First-principles data

compound & space group & case & theory & remark & result \\
\hline
hexagonal lutetium sesquioxide & - & (10-11) surface plane, 10.9 Å thick film & GGA-PBE & - & γ_surf 1.9 J m⁻² \\
Cd3SSeTe & Imm2, #44 & - & Stillinger-Weber (force field) & - & shear modulus (VRH average) 27.72 GPa; Hill-averaged Young's modulus 70.27 GPa; Poisson's ratio (Hill) 0.267; isotropic aggregate VP 3.961 km/s; polycrystalline transverse sound velocity 2.232 km/s; Debye characteristic temperature from elastic data 241.6 K \\
GeSi2C2Sn & Cm, #8 & Vac_C× (next to 3 Si and 1 Sn), 36-atom supercell & r²SCAN & - & average displacement of first-nearest-neighbor atoms away from the defect site -0.075 Å; maximum atomic displacement in the host lattice 0.471 Å \\
Sn2CGe & R3m, #160 & - & GGA-PBE & - & length of lattice vector a 3.967 Å; lattice constant c 20.11 Å \\
GaBAsSb & R3m & - & WC & - & calculated VBM–CBM gap 0.6 eV \\
β-anhydrous magnesium chloride & - & freestanding sheet, N = 3 layers & LDA & - & E_vac − E_VBM 8.5 eV \\
Si3C & P3m1, #156 & N_C, 1/9 substitution & MACE-MPA-0 (machine-learned potential) & - & substitution energy -0.6 eV \\
Cd2SSe & P4/nmm, #129 & (100) surface plane, 10.0 Å thick film & r²SCAN+D4 & - & E_vac − EF 4.7 eV \\
SnSi3O8 & C2, #5 & Vac_O× (site 2 of 4), vs. pure elements, 24 atoms/cell & GGA-PBE & doubtful: it includes the strain energy of another functional's geometry & E_f 4.8 eV \\
RbBa3 & P63/mmc & - & GGA-PBEsol & - & E_form 0.1 eV atom⁻¹ \\
VMoN2 & P-6m2, #187 & - & GGA-PBEsol & - & DOS near EF (about ±0.2 eV) 0.523 states/eV per atom \\
cubic caesium silver indium chloride & - & Se_Cl, 8.33% Se doping & GGA-PBEsol & - & total spin magnetic moment of the cell 1 Bohr magnetons; highest spin moment of any atom 0.453 Bohr magnetons \\
BN & P-6m2 & sheet, 3 layers & rev-vdW-DF2 & without LO-TO splitting & top zone-centre optical mode 1344 cm⁻¹ \\
PtSn4 & Ccce, #68 & (001) surface plane, 12.8 Å thick film & GGA-PBE & - & DOS near EF (about ±0.2 eV) 0.458 states/eV per atom \\
Na5Cl4Br & R-3m, #166 & (11-20) surface plane, 6.0 Å thick film & GGA-PBEsol & - & average distance from each atom to its closest neighbor 2.772 Å; film thickness measured between the outermost atomic centers 4.301 Å; shortest interatomic distance 2.713 Å \\
Mg2Zn2S3Te & Amm2, #38 & - & GGA-PBEsol & - & average electron effective mass 0.19 m0 \\